Computed values

1. Y2C3N6 in C2/m, -1% uniaxial strain along [010]: GGA-PBEsol calculated lowest direct band-gap energy E_dir 2.543 eV
2. KSeO4 in P-1: DSH calculated lowest direct band-gap energy E_dir 9.124 eV
3. C10F22 in P-1, #2: HISS calculated lowest direct band-gap energy E_dir 8.585 eV
4. HgCd2MgSTe3 in Pm, #6: r2SCAN+rVV10 calculated lowest direct band-gap energy E_dir 0.325 eV
5. TaSn2ScO6 in Fm-3m, #225: HSE06 hybrid DFT calculated lowest direct band-gap energy E_dir 2.767 eV, hole effective mass (harmonic mean over directions) 0.395 m0
6. C16H48Ge4In2P2 in P-1, #2: DD-r2SCANH calculated lowest direct band-gap energy E_dir 6.422 eV
7. NiSrBr6 in R-3, #148: HSE06 hybrid DFT calculated lowest direct band-gap energy E_dir 1.412 eV, arithmetic mean of the Voigt and Reuss shear moduli 7.75 GPa, isotropic Young's modulus in the Voigt–Reuss–Hill (VRH) scheme 20.71 GPa, elastic stiffness c11 30.31 GPa, elastic stiffness c12 12.35 GPa, elastic stiffness c13 16.89 GPa
8. CaSr3S4 in P4/mmm, #123: evGW0@r2SCAN calculated lowest direct band-gap energy E_dir 4.280 eV
9. Sc3Ag3Te2Se4 in C2/m, +1.12% shear strain between [001] and [010]: GGA-PBEsol calculated lowest direct band-gap energy E_dir 0.743 eV
10. Zn4Sn3SiP8 in C2, +2.4% biaxial strain in the (001) plane: HSE06 hybrid DFT calculated lowest direct band-gap energy E_dir 1.686 eV, strain energy 12.13 meV per atom, direction-averaged in-plane stress σip (positive for tension) 3.715 GPa
11. Al3Y2LaO9 in Cm, #8: GW (G₀W₀@HSE06) calculated lowest direct band-gap energy E_dir 4.422 eV
12. TaNbO5 in Pm: HSE06 hybrid DFT calculated lowest direct band-gap energy E_dir 3.755 eV